Computed values

Crystal	Case	Functional	Remark	net number of Si atoms deposited per unit area per cycle at 100 °C [atoms/nm²]	net number of Ti atoms deposited per unit area per cycle at 100 °C [atoms/nm²]	net number of Si atoms deposited per unit area per cycle at 300 °C [atoms/nm²]	net number of Ti atoms deposited per unit area per cycle at 300 °C [atoms/nm²]
thermal ALD of TiSi2 on Si-terminated C49-TiSi2(021) (axes a < c < b) from Ti(N(CH3)2)2Cl2, then Si3H8	doses: 10 Pa for 2 s then 100 Pa for 10 s, with 5 s purges	a mean-field microkinetic model on r2SCAN+rVV10//rev-vdW-DF2 (worse than guessing on published processes)	this model missed its lab check; growth from the precursor alone may be false; the model has no sink for the precursor's carbon, so any that stays limits growth; some by-products' volatility is assumed; no growth of TiSi2, with solid Si3N4 favoured; that may be false, as this functional puts deposition too far uphill	0.00	0.00	0.035	0.018